Calculated properties

r2SCAN+rVV10 run on La3RuBi (P63/mmc) finished: interband ε2 (3 eV) = 19, interband ε2 (5 eV) = 8.1
r2SCAN meta-GGA run on Ti2MoSn (Cmcm) finished: elastic constant (C11) = 221 GPa, elastic constant (C12) = 102 GPa, elastic constant (C13) = 128 GPa, elastic constant (C22) = 257 GPa, elastic constant (C23) = 73.1 GPa, elastic constant (C33) = 285 GPa
r2SCAN meta-GGA run on ThAu₂Al₂ (P4/nmm, no. 129) finished: electrons per atom (filled shells, Al 3p) = 2.3, band centre from the Fermi level (filled shells, Al 3p) = -3.25 eV
r2SCAN meta-GGA run on GaAlS₃ (Cc, no. 9) finished: bulk over shear modulus = 1.41, longitudinal sound speed = 4.95 km/s, transverse sound speed = 2.99 km/s, mean sound speed = 3.30 km/s, Debye temperature = 351 K, minimum lattice thermal conductivity = 0.78 W/(m K)
r2SCAN meta-GGA run on Sc2Pd2Ga3 (C2/m) finished: interband ε2 (0.5 eV) = 73, interband ε2 (0.75 eV) = 47, interband ε2 (1 eV) = 37, interband ε2 (1.25 eV) = 32, interband ε2 (1.5 eV) = 23, interband ε2 (2 eV) = 14
r2SCAN meta-GGA run on Ti2AgSn (P4/mmm), 119Sn Mössbauer spectrum finished: isomer shift against CaSnO3 or SnO2 (Sn) = 1.61 mm/s, quadrupole splitting (Sn) = 1.01 mm/s, field gradient Vzz (Sn) = -12.2 ×10²¹ V/m², field gradient's asymmetry (Sn) = 0.00
r2SCAN meta-GGA run on Sr₂MnRh₃Ge₄ (P4̄m2, no. 115) finished: states at the Fermi level = 0.66 per eV per atom
r2SCAN meta-GGA run on Ba2Ag4InSn3 (P-4m2) finished: states at Fermi level with spin-orbit coupling = 0.46 per eV per atom
r2SCAN meta-GGA run on TbTiGe (I4/mmm) (remark: 4f moments left out) finished: log moment slope with log volume = 0.40, hydrostatic bulk modulus = 90.3 GPa
r2SCAN+rVV10 run on KLiTiTe3 (P21/m) finished: field gradient Vzz (K) = -0.61 ×10²¹ V/m², field gradient's asymmetry (K) = 0.10, quadrupole coupling size (K) = 0.890 MHz, highest NQR line (K) = 0.446 MHz, field gradient Vzz (Li) = -0.03 ×10²¹ V/m², field gradient's asymmetry (Li) = 0.01
r2SCAN+U run on Na2CuMnCl6 (P1) finished: hole mass (at 6° from c) = 5.8 m_e, hole mass (at 13° from b) = 12 m_e
r2SCAN meta-GGA run on Co₇Ga (Fm3̄m, no. 225) finished: volume = 11.2 Å³ per atom